crystal & space group & theory & calculated minimum direct energy gap [eV] \\
\hline
Al$_3$AsP$_2$ & P3m1 & PBE+D3 & 2.460 \\